Computed values

We ran r2SCAN on non-crystalline Si0.71Mg0.29O1.71 (remark: a learned potential made the glass) and found that its energy of formation per atom is -2.907 eV/atom.
We ran r2SCAN on amorphous Si83Sc17 oxynitride with 25% N (remark: a learned potential made the glass) and found that its energy of formation per atom is -2.484 eV/atom.
When non-crystalline S0.608Sb0.23Te0.162 is calculated with r2SCAN+D3 (remark: a learned potential made the glass), the energy of formation per atom is -0.0592 eV/atom.
When amorphous Si68Y18Al14 oxynitride with 34% N is calculated with r2SCAN (remark: a learned potential made the glass), the energy of formation per atom is -2.389 eV/atom.
When non-crystalline Si0.84La0.16O1.92 is calculated with r2SCAN (remark: a learned potential made the glass), the energy of formation per atom is -3.023 eV/atom.
When non-crystalline S0.387Ge0.36As0.19Te0.063 is calculated with r2SCAN+D3 (remark: a learned potential made the glass), the energy of formation per atom is -0.106 eV/atom.
When amorphous Si82La10Ta8 oxide is calculated with r2SCAN (remark: a learned potential made the glass), the energy of formation per atom is -2.987 eV/atom.
When non-crystalline lanthanum silicon tantalum oxynitride (Si/(La+Si+Ta) = 0.39, Ta/(La+Si+Ta) = 0.22, N/(N+O) = 0.23) is calculated with r2SCAN (remark: a learned potential made the glass), the energy of formation per atom is -2.788 eV/atom.
When amorphous Si44Y28Mg20Ti8 oxynitride with 36% N is calculated with r2SCAN (remark: a learned potential made the glass), the energy of formation per atom is -2.49 eV/atom.
We ran r2SCAN+D3 on amorphous Sb22Ge15Se63 (remark: a learned potential made the glass) and found that its energy of formation per atom is -0.201 eV/atom.
When non-crystalline magnesium silicon oxynitride (Si/(Mg+Si) = 0.5, N/(N+O) = 0.38) is calculated with r2SCAN (remark: a learned potential made the glass), the energy of formation per atom is -2.172 eV/atom.
When amorphous As27Ge14Te48.4Se10.6 is calculated with r2SCAN+D3 (remark: a learned potential made the glass), the energy of formation per atom is 0.0589 eV/atom.